Computed values

SnNi₂O₄ (space group #227) / TM (remark: doubtful: the cell isn't fully relaxed) / cell volume per atom: 11.1 Å³ per atom
Sn₄Ni₂Pd(001) surface (space group #12), 15.2 Å thick film / DFT-LDA (remark: doubtful: it includes the strain energy of another functional's geometry) / surface energy σ: 1.32 J m-2
Cs4HClBr2 (space group P2/m), Te substituting for Br (site 2 of 2), 1 in 8 / HSE06 hybrid DFT / substitution energy E_sub: 2.97 eV
InScSe₂ (space group #166) / r2SCANh+SOC / cell volume per atom: 25.5 Å³ per atom
Sr2NbSbO7 (space group Cm) / HSE06 hybrid DFT (remark: doubtful: it includes the strain energy of another functional's geometry) / formation energy referenced to the Cmc21 phases of Sr₂Nb₂O₇ and Sr₂Sb₂O₇: -11.76 meV/atom
In₃Zn₂La₂ (space group #11) / DFT (PBEsol) / density of electronic states g(E) within roughly 0.4 eV on either side of the Fermi level: 0.512 states/eV per atom
PtMnSe₄ (space group #12), substitutional Cr on the Mn site (Cr_Mn), substitution level 1/6 / DFT-LDA (remark: not the ground state; doubtful: it includes the strain energy of another functional's geometry) / substitution energy E_sub: -0.17 eV
W₅Ta(100) surface (space group #12), 9.5 Å thick film / DFT (PBEsol) / density of electronic states g(E) within roughly 0.2 eV on either side of the Fermi level: 0.814 states/eV per atom
CaMg2V2O8 (space group R3m) / HSE06 hybrid DFT / density: 3.424 g/cm³ / average nearest-neighbor distance: 1.783 Å / unit-cell parameter a: 5.601 Å / cell length c: 17.06 Å / average bond length from Ca to its 4 closest atoms: 2.189 Å / average bond length from Mg to its 4 closest atoms: 2.146 Å
AgS₂TaO₇ (space group #63) / MACE-MPA-0+D3(BJ) (machine-learned potential) / cell volume per atom: 14.4 Å³ per atom
TiHf₃O₈ (space group #215), neutral interstitial Ti (Tiᵢ), 24-atom supercell / HSE06 hybrid DFT / calculated largest energy gap near the Fermi level: 3.120 eV / calculated gap between the highest occupied and lowest unoccupied levels: 1.296 eV
W2PtPd3 (space group Pmm2), (110) surface, 4.5 Å film / HSE06 hybrid DFT / calculated energy band gap: 0.00 eV